First-principles data

Calculations on Sb on Sn's site next to Zn on Sn's site in rutile SnO2 (P42/mnm) (charge +1, spin 1, about C1 symmetry, nucleus: Sn with 6 O at 2.02 to 2.17 Å, 4.92 Å from the atom with the most spin) with r2SCAN on HSE06 geometries (remark: the isotropic part lacks core polarization) yield an isotropic component of the tin-119 hyperfine tensor of 88.7 MHz and an anisotropic part (A∥ − a)/2 of the ¹¹⁹Sn hyperfine interaction of 2.79 MHz.

With HSE06, we obtain for the Ti-Sn pair (Ti_{Hf}–Sn_{Hf}) in monoclinic hafnia (charge +1, spin 1/2, about C1 symmetry, nucleus: Sn with 7 O at 2.03 to 2.37 Å, part of the defect, 2.27 Å from the atom with the most spin) (remark: the isotropic part lacks core polarization) an isotropic component of the tin-119 hyperfine tensor of 70.6 MHz and an anisotropic part (A∥ − a)/2 of the ¹¹⁹Sn hyperfine interaction of 3.48 MHz.

Calculations on Mn on Ga's site next to Sn on Ga's site in wurtzite GaN (P63mc) (charge +1, spin 2, about C1 symmetry, nucleus: Sn with 4 N at 2.02 to 2.05 Å, part of the defect, 3.27 Å from the atom with the most spin) with HSE06 (remark: the isotropic part lacks core polarization) yield an isotropic component of the tin-119 hyperfine tensor of -32.9 MHz and an anisotropic part (A∥ − a)/2 of the ¹¹⁹Sn hyperfine interaction of -1.66 MHz.